First-principles data

Q: What does HSE06 give for Ca2MgNBi (P4/mmm) (remark: doubtful: it includes the strain energy of another functional's geometry)?
A: The ΔE_mix vs. Pm-3m Ca3NBi and Pm-3m Mg3NBi is 0.491 meV/atom.

Task: estimate the HSE06 result for CaMg2NBi (P4/mmm) (remark: doubtful: it includes the strain energy of another functional's geometry).
Answer: ΔE_mix vs. Pm-3m Ca3NBi and Pm-3m Mg3NBi 23.93 meV/atom

Task: estimate the sX-LDA result for CaMg5N2Bi2 (I4/mmm, No. 139) (remark: doubtful: it includes the strain energy of another functional's geometry).
Answer: ΔE_mix vs. Pm-3m Ca3NBi and Pm-3m Mg3NBi 11.33 meV/atom